Simulation summary

Q: What does r²SCAN give for NaTcRhP2 (I-4m2)?
A: The PDOS(EF) of technetium 4d orbitals per eV per atom of Tc is 1.20, the PDOS(EF) of rhodium 4d orbitals per eV per atom of Rh is 0.43 and the PDOS(EF) of phosphorus 3p orbitals per eV per atom of P is 0.25.

Task: estimate the r²SCAN result for orthorhombic Ca2 Cu1 Rh2 Si3 (Amm2, no. 38).
Answer: PDOS(EF) of calcium 3d orbitals per eV per atom of Ca 0.33, PDOS(EF) of rhodium 4d orbitals per eV per atom of Rh 0.27, PDOS(EF) of copper 3d orbitals per eV per atom of Cu 0.073 and PDOS(EF) of silicon 3p orbitals per eV per atom of Si 0.28